Calculated properties

Compound  Symmetry  System  Functional  Remark  Result
Ta₃Nb₃V₂N₈  P3m1, trigonal  -  MACE-MPA-0 (machine-learned potential)  -  bulk modulus B0 322 GPa
Sc₅GaN₆  C2/m, monoclinic  -  SevenNet-0 (machine-learned potential)  -  atomic volume 11.2 Å3/atom
WMo2  P-3m1  -0.5% biaxial strain in the (0001) plane  DFT-PBEsol  -  atomic volume 15.4 Å3/atom
ZrSnTe4  -  sheet  DFT-PBE  -  electron work function 5.27 eV
CoCl₂  P-3m1, trigonal  -  rev-vdW-DF2  -  net magnetization 1.00 μ_B/atom
Co2SiO4  Fd-3m  -3% biaxial strain in the (001) plane  DFT (LDA)  -  net magnetization 0.86 μ_B/atom
RuTl₃  P4₂/mnm, tetragonal  -  rVV10  doubtful: it includes the strain energy of another functional's geometry  formation enthalpy 0.26 eV/atom
PdCd₃  Pm-3m, cubic  -  DFT-PBEsol  -  atomic volume 18.0 Å3/atom